With r²SCAN+D4, we obtain for aluminium antimonate (AlSbO$_{4}$) (No. 113) a net magnetization of 0.00 μB/atom.
With r²SCAN+rVV10, we obtain for LaHCl (No. 166) a net magnetization of 0.00 μB/atom.
Calculations on Li3Sn2 (I4/mmm) with PBEsol yield a net magnetization of 0.00 μB/atom.
Calculations on pyrochlore scandium pyrosilicate with r²SCAN yield a net magnetization of 0.00 μB/atom.
With r²SCAN, we obtain for BeP2N4 (Fd-3m) a net magnetization of 0.00 μB/atom.
Calculations on RbSH (P4/nmm) with r²SCAN+rVV10 yield a net magnetization of 0.00 μB/atom.
With r²SCAN, we obtain for PdBaB2O5 (C2) a net magnetization of 0.00 μB/atom.
Calculations on BaMgHF$_{3}$ (No. 36) with r²SCAN+rVV10 yield a net magnetization of 0.00 μB/atom.
With r²SCAN, we obtain for Mg$_{3}$Ag (No. 225) a net magnetization of 0.00 μB/atom.
Calculations on Ba3Al2Ge2 (Immm) with r²SCAN yield a net magnetization of 0.00 μB/atom.
Calculations on Y$_{3}$Pd$_{2}$Pt$_{4}$In$_{3}$ (No. 164) with r²SCAN yield a net magnetization of 0.00 μB/atom.
With r²SCAN, we obtain for SrHg$_{2}$Tl (No. 123) a net magnetization of 0.00 μB/atom.